{"formula": "rhombohedral PbZnSe2", "sg": "R3m, no. 160", "case": "two-dimensional crystal, 2-layer", "xc": "HSE03", "calculated band gap [eV]": 1.38}
{"formula": "monoclinic Y2ScGaAlN5", "sg": "Cm, no. 8", "xc": "DFT (LDA)", "remark": "doubtful: it includes the strain energy of another functional's geometry", "energy of mixing from Y2Sc2AlN5 and Y2Ga2AlN5 in the Cm structure [meV/atom]": 19.24}
{"formula": "hexagonal SnSSe", "sg": "P63mc, no. 186", "case": "two-dimensional crystal, 2-layer", "xc": "DFT (LDA)", "remark": "doubtful", "electron affinity [eV]": 5.71}
{"formula": "orthorhombic Sn2SiGeO8", "sg": "Immm, no. 71", "xc": "DFT-PBE", "remark": "doubtful: the cell and its end members may not have kept one structure", "energy of mixing from SnGeO4 and SnSiO4 in the Immm structure [meV/atom]": -8.532}